[r2SCAN on r2SCAN+rVV10 geometries] β-Si3N4(0001) with 6.0 NH2 and 6.0 NH per nm², C atom (in a molecule with no bond to the surface; bonded to 3 C and Ru; one of 3 alike) of intact adsorbed (2,4-dimethylpentadienyl)(ethylcyclopentadienyl)ruthenium, coverage 0.67 per nm²: Bader charge of C (ground state) = -0.08 e, Bader charge of C (with the core hole, counting its charge) = -1.19 e, adsorbate's gain of Bader electrons with the core hole (which overstates the charge transfer) = 0.05, range of the initial-state C 1s shifts over the like atoms (highest less lowest) = 0.29 eV
[r2SCAN on r2SCAN+rVV10 geometries] non-crystalline SiO₂ carrying 4.1 OH per nm² of surface, C atom (in C3H9OSi; bonded to 2 H, O and C) of the adsorbed product of the step O-H* + SiHMe(OEt)2 → O-SiHMe(OEt)* + EtOH, adsorbed at a surface density of 0.69 × 10¹⁴ per cm² (remark: one small patch, and a learned potential made the glass; the surface is metastable, as it has a lower form; the product may have lower forms): Bader charge of C (ground state) = 0.46 e, Bader charge of C (with the core hole, counting its charge) = -0.59 e, adsorbate's gain of Bader electrons with the core hole (which overstates the charge transfer) = 0.07
[r2SCAN on r2SCAN+rVV10 geometries] uncovered (111) face of aluminum, C atom (bonded to H and 2 O, and to Al of the surface) of intact adsorbed HCOOH, adsorbed at a surface density of 0.91 × 10¹⁴ per cm²: Bader charge of C (ground state) = 0.35 e, Bader charge of C (with the core hole, counting its charge) = -0.28 e, adsorbate's gain of Bader electrons with the core hole (which overstates the charge transfer) = 0.50
[r2SCAN on r2SCAN+rVV10 geometries] pristine (1̄11) facet of m-ZrO₂, C atom (in C4H9O; bonded to 3 H and C; one of 3 alike) of reacted tBuOH (split into C4H9O (on Zr) and H (on O)), adsorbed at a surface density of 0.75 × 10¹⁴ per cm² (remark: other products may be lower): Bader charge of C (ground state) = -0.03 e, Bader charge of C (with the core hole, counting its charge) = -1.12 e, adsorbate's gain of Bader electrons with the core hole (which overstates the charge transfer) = 0.12, range of the initial-state C 1s shifts over the like atoms (highest less lowest) = 0.11 eV
[DFT-r2SCAN] one additional C atom incorporated in an amorphous Ta₅₀Si₂₀N₃₀ matrix, one periodic cell, energetically preferred site, d(Ta) = 2.16, 2.19, 2.21, 2.21, 2.26, 2.76 Å (remark: a most stable site has a host atom moved to another place, and a lower one may have been missed; a learned potential made the glass): Bader charge of C = -1.90 e, rough partial volume of C = 6.5 Å³, largest displacement of a host atom (one of N) = 3.14 Å
[r2SCAN on r2SCAN+rVV10 geometries] (111) surface of platinum with 25% of its fcc hollows occupied by oxygen in a 2×2 superstructure, C atom (in C9H15Pt; bonded to 3 H and Pt; 4.4 Å above the adsorbate-free surface's top heavy atom; one of 2 alike) of the adsorbed product of the step Pt(MeCp)Me3 → C9H15Pt* + H* (Pt(MeCp)Me3 dissociates at a C-H bond of the ring's methyl), adsorbed at a surface density of 0.94 × 10¹⁴ per cm² (remark: the program warned about the relaxation's electronic state; the product may have lower forms; a charge-transfer final state, so the main line may lie higher): Bader charge of C (with the core hole, counting its charge) = -1.05 e, adsorbate's gain of Bader electrons with the core hole (which overstates the charge transfer) = 0.72
[r2SCAN on r2SCAN+rVV10 geometries] uncovered (111) face of copper, C atom (bonded to 3 H and As; one of 3 alike) of intact adsorbed AsMe3, adsorbed at a surface density of 1.14 × 10¹⁴ per cm² (remark: the hole is probably overscreened in this small cell): Bader charge of C (with the core hole, counting its charge) = -1.22 e, adsorbate's gain of Bader electrons with the core hole (which overstates the charge transfer) = 0.49
[r2SCAN on r2SCAN+rVV10 geometries] OH-terminated m-HfO₂(001) (7.6 bridging OH nm⁻²), C atom (bonded to 3 H and C; one of 2 alike) of intact adsorbed iPrOH, adsorbed at a surface density of 0.95 × 10¹⁴ per cm²: Bader charge of C (ground state) = 0.01 e, Bader charge of C (with the core hole, counting its charge) = -1.11 e, adsorbate's gain of Bader electrons with the core hole (which overstates the charge transfer) = 0.08, range of the initial-state C 1s shifts over the like atoms (highest less lowest) = 0.05 eV
[r2SCAN on r2SCAN+rVV10 geometries] GaN(0001) with 0.75 ML OH and 0.25 ML H₂O together capping every top Ga atom, C atom (in C5H16NSi, which has no bond to the surface; bonded to 3 H and Si; C-Si 1.87 Å) of reacted SiMe3(NMe2) (turned into C5H16NSi (with H from the slab, with no bond to the surface)), adsorbed at a surface density of 0.95 × 10¹⁴ per cm² (remark: the slab has an unscreened polarization field; the surface is metastable, as it has a lower form; other products may be lower): Bader charge of C (ground state) = -0.74 e, Bader charge of C (with the core hole, counting its charge) = -1.38 e, adsorbate's gain of Bader electrons with the core hole (which overstates the charge transfer) = 0.07
[r2SCAN on r2SCAN+rVV10 geometries] adsorbate-free Ge(100) with buckled Ge-Ge dimers in a p(2×2) arrangement, C atom (in CH3; bonded to 3 H, and to Ge of the surface; one of 2 alike) of the adsorbed product of the step InMe2* → InMe* + Me* (earlier: InMe3 dissociates at its bond to Me), adsorbed at a surface density of 0.78 × 10¹⁴ per cm² (remark: the product may have lower forms): Bader charge of C (ground state) = -0.27 e, Bader charge of C (with the core hole, counting its charge) = -1.20 e, adsorbate's gain of Bader electrons with the core hole (which overstates the charge transfer) = 0.40, range of the initial-state C 1s shifts over the like atoms (highest less lowest) = 0.14 eV
[r2SCAN on r2SCAN+rVV10 geometries] pristine NiSi(010) in the Pnma setting with b as the smallest lattice parameter, C atom (bonded to H, 2 C and Ru; one of 4 alike) of intact adsorbed Ru(EtCp)2, adsorbed at a surface density of 0.44 × 10¹⁴ per cm² (remark: the thin slab distorts; the surface is metastable, as it has a lower form; partly dissociated, with a bond stretched by over 18%): Bader charge of C (ground state) = -0.20 e, Bader charge of C (with the core hole, counting its charge) = -1.25 e, adsorbate's gain of Bader electrons with the core hole (which overstates the charge transfer) = 0.72, range of the initial-state C 1s shifts over the like atoms (highest less lowest) = 0.07 eV
[r2SCAN on r2SCAN+rVV10 geometries] F/AlN(0001) at θ = 0.75 F per surface Al, C atom (bonded to 3 H and Al) of intact adsorbed AlMe3, adsorbed at a surface density of 1.00 × 10¹⁴ per cm² (remark: the slab has an unscreened polarization field; a bond of the surface opens): Bader charge of C (ground state) = -0.76 e, Bader charge of C (with the core hole, counting its charge) = -1.39 e, adsorbate's gain of Bader electrons with the core hole (which overstates the charge transfer) = 0.12
[r2SCAN on r2SCAN+rVV10 geometries] clean (0001)-oriented α-Al₂O₃ surface, C atom (bonded to 3 H and B; C-B 1.62 Å) of intact adsorbed BMe3, adsorbed at a surface density of 0.73 × 10¹⁴ per cm²: Bader charge of C (ground state) = -0.57 e, Bader charge of C (with the core hole, counting its charge) = -1.35 e, adsorbate's gain of Bader electrons with the core hole (which overstates the charge transfer) = 0.11
[r2SCAN on r2SCAN+rVV10 geometries] uncovered (110) face of tungsten, C atom (in CH3O; bonded to 3 H and O) of reacted Si(nPr)(OMe)3 (split into C5H13O2Si (on W) and CH3O (on W)), adsorbed at a surface density of 0.67 × 10¹⁴ per cm² (remark: other products may be lower): Bader charge of C (ground state) = 0.47 e, Bader charge of C (with the core hole, counting its charge) = -0.58 e, adsorbate's gain of Bader electrons with the core hole (which overstates the charge transfer) = 0.47
[r2SCAN on r2SCAN+rVV10 geometries] non-crystalline Ta₂O₅ carrying 4.7 OH per nm² of surface, C atom (in C9H24N3Zr; bonded to 3 H and N; one of 3 alike) of the adsorbed product of the step O-H* + Zr(NEtMe)4 → O-Zr(NEtMe)3* + HNEtMe, adsorbed at a surface density of 0.79 × 10¹⁴ per cm² (remark: one small patch, and a learned potential made the glass; the surface is metastable, as it has a lower form; the product may have lower forms): Bader charge of C (ground state) = 0.33 e, Bader charge of C (with the core hole, counting its charge) = -0.76 e, adsorbate's gain of Bader electrons with the core hole (which overstates the charge transfer) = 0.09, range of the initial-state C 1s shifts over the like atoms (highest less lowest) = 0.29 eV
[r2SCAN on r2SCAN+rVV10 geometries] clean cubic TaN(100) in a distorted geometry, C atom (bonded to 2 H, C and Zn, and to Ta of the surface; one of 2 alike) of intact adsorbed ZnEt2, adsorbed at a surface density of 0.65 × 10¹⁴ per cm² (remark: the thin slab distorts; the surface is metastable, as it has a lower form): Bader charge of C (ground state) = -0.36 e, Bader charge of C (with the core hole, counting its charge) = -1.16 e, adsorbate's gain of Bader electrons with the core hole (which overstates the charge transfer) = 0.44
[DFT-r2SCAN] an extra C atom in amorphous W2C, in one cell, at the highest saddle of the easiest endless path, with nearby atoms W 1.92, W 1.92, W 2.07, W 2.13 Å away (remark: a learned potential made the glass): Bader charge of C = -1.33 e, rough partial volume of C = 9.8 Å³, largest displacement of a host atom (one of W) = 0.32 Å
[r2SCAN on r2SCAN+rVV10 geometries] uncovered (0001) face of ruthenium, C atom (bonded to 2 H, N and C; one of 4 alike) of intact adsorbed SiH2(NEt2)2, adsorbed at a surface density of 0.63 × 10¹⁴ per cm² (remark: at best metastable, as a reacted form is lower): Bader charge of C (ground state) = 0.41 e, Bader charge of C (with the core hole, counting its charge) = -0.72 e, adsorbate's gain of Bader electrons with the core hole (which overstates the charge transfer) = 0.45, range of the initial-state C 1s shifts over the like atoms (highest less lowest) = 0.46 eV